IrNi3Se8 (space group P-3m1), sheet, 3 layers | r2SCAN+D3(BJ) | theoretical energy gap: 0.00 eV
LiFeCl₄ (space group I4̄, tetragonal) | HSE03 | theoretical energy gap: 3.25 eV
beta-potassium borohydride, (0 0 1) slab, film thickness 13.0 Å | DFT-LDA | theoretical energy gap: 5.35 eV
PbClI (space group P4/nmm, tetragonal), (1 0 0) slab, film thickness 14.2 Å | HISS+SOC | theoretical energy gap: 2.85 eV
TaWMo₂, (010) surface slab, roughly 9 angstroms thick, using the ordered phase's crystallographic axes | hybrid DFT (HSE06) | theoretical energy gap: 0.00 eV
InGa₂Al₃Sb₆ (space group R3, rhombohedral) | MN15-L | theoretical energy gap: 0.86 eV
Y₆Bi₅Te (space group C2/m, monoclinic), (0 1 0) slab, film thickness 13.2 Å | HISS | theoretical energy gap: 0.00 eV
Zr₂VN₂ (space group C2/m, monoclinic), (1 1 0) slab, film thickness 8.2 Å | r2SCAN+SOC | theoretical energy gap: 0.00 eV